First-principles data

RPBE//rev-vdW-DF2 run on RuCl2(CO)2 on O-precovered Ru(0001) (9.8 O/nm²), 1.02 nm² cell (remark: the same calculation in rev-vdW-DF2 missed its lab check on clean surfaces) finished: formation energy (against Ru(s), CH4(g), H2O(g), HCl(g) and H2(g)) = 4.22 eV, change in adsorption energy from the clean surface (positive if weaker) = 2.54 eV
rev-vdW-DF2 run on atomic O on Cp-precovered Mo(110) (2.3 Cp/nm²), 1.75 nm² cell (remark: this method missed its lab check on clean surfaces) finished: formation energy (against H2O(g) and H2(g)) = -1.87 eV
HISS run on fluorine interstitial in low-density a-InGaZnO4 with a density of 5.53 g cm⁻³, at a site where it rests at charge -1 as a fluoride ion, with F bonded to Zn at 1.99 Å, In at 2.22 Å, Zn at 2.25 Å, In at 2.52 Å, Fermi level at the conduction band minimum, against ½F2 (remark: a learned potential made the glass; not checked against measurements; one site in one model) finished: formation energy (charge -1) = -3.98 eV